Calculated properties

At the r2SCAN+rVV10 level, PaOAt2 (R3m, No. 160) shows a formation energy of -2.0 eV per atom.
According to r2SCAN meta-GGA, Cu3NbTeSe3 (R3m) has an electron effective mass of 1.10 electron masses.